First-principles data

compound & space group & method & average plasma frequency [eV] \\
\hline
orthorhombic Zr₂HI₆ & Amm2 & r2SCAN, from the Fermi surface & 1.61 \\
hexagonal MnRhAs & P-62m & r2SCAN, from the Fermi surface & 2.46 \\
monoclinic MgTi₅N₆ & C2/m & r2SCAN, from the Fermi surface & 5.05 \\
Li7Pb2 & P-3m1 & r2SCAN, from the Fermi surface & 3.71 \\
Y8Ge5C2 & I-4 & r2SCAN, from the Fermi surface & 1.78 \\
rhombohedral NaCu₄As₂ & R-3m & r2SCAN+rVV10, from the Fermi surface & 4.21 \\
tetragonal SrMgGa & P4/nmm & r2SCAN, from the Fermi surface & 3.87 \\
monoclinic TaNbSe₂S₄ & P2₁/m & r2SCAN+rVV10, from the Fermi surface & 1.69 \\
orthorhombic CaSiH & Cmcm & r2SCAN, from the Fermi surface & 4.22 \\
orthorhombic PaRuSn & Pnma & r2SCAN, from the Fermi surface & 1.89 \\
monoclinic FeCu₂P₂ & C2/m & r2SCAN, from the Fermi surface & 3.73 \\
tetragonal LaZn₂Al₂ & I4/mmm & r2SCAN, from the Fermi surface & 4.75 \\
ZrNiSi & Pnma & r2SCAN, from the Fermi surface & 1.19 \\
Y5Ir2Bi & I4/mcm & r2SCAN, from the Fermi surface & 2.21 \\
hexagonal Sn₂MoS₂ & P-6m2 & r2SCAN+rVV10, from the Fermi surface & 5.70 \\
Ti2NCl2 & P-3m1 & r2SCAN+rVV10, from the Fermi surface & 3.57 \\
orthorhombic LaRhH₅ & Immm & r2SCAN+rVV10, from the Fermi surface & 3.55 \\
HfTaPb5Te & P4/nmm & r2SCAN+rVV10, from the Fermi surface & 4.37 \\
tetragonal Sr₂MgSi & P4/nmm & r2SCAN, from the Fermi surface & 1.82 \\
Ca2Y3Ge3 & P63/mcm & r2SCAN, from the Fermi surface & 1.00 \\
rhombohedral HgIn & R-3m & r2SCAN+rVV10, from the Fermi surface & 9.27 \\
Cs2PdSn6 & P-62m & r2SCAN+rVV10, from the Fermi surface & 2.93 \\
orthorhombic Sr₃In₄Pb & Cmcm & r2SCAN+rVV10, from the Fermi surface & 1.84 \\
inverse Heusler Fe₂RhGe & - & PBE, from the Fermi surface & 4.36 \\
hexagonal SrGaSn & P6₃mc & PBE, from the Fermi surface & 3.52 \\
tetragonal hafnium silicon telluride (HfSiTe) & P4/nmm & r2SCAN+rVV10, from the Fermi surface & 3.68 \\
orthorhombic BaSi₅ & Imma & r2SCAN+rVV10, from the Fermi surface & 4.62 \\
rhombohedral Ca₃Hg₄Po & R-3m & PBEsol, from the Fermi surface & 2.95 \\
orthorhombic K₂RhP₂ & Cmcm & r2SCAN+rVV10, from the Fermi surface & 2.25 \\
orthorhombic Y₅AlSn₂ & Cmcm & r2SCAN, from the Fermi surface & 1.09 \\
orthorhombic LiCaPdGe & Pnma & r2SCAN, from the Fermi surface & 3.28 \\
orthorhombic ZrCrSi & Pnma & r2SCAN, from the Fermi surface & 2.73 \\